Calculated properties

hydroxylated monoclinic HfO2(-111), with 2.3 terminal OH and 2.3 bridging OH per nm², Cl atom (bonded to Al, and to Hf of the surface) of intact adsorbed AlMeCl2, coverage 0.76 per nm²; HSE06 ΔSCF on r2SCAN+rVV10 geometries (remark: its lab check passed, but had no case like this; a bond of the surface opens); Cl 2p3/2 core ionization energy (relative to the vacuum level of the surface with no adsorbate, calibrated using one experimental peak): 203.74 eV